{"formula": "Pd7V", "sg": "I4/mmm, No. 139", "xc": "GFN1-xTB (tight binding)", "elastic constant C44 [GPa]": 49.89, "Poisson's ratio (Hill average)": 0.404, "longitudinal speed of sound in a polycrystal [km/s]": 4.071, "transverse speed of sound in a polycrystal [km/s]": 1.638, "elastic Debye temperature [K]": 224.6}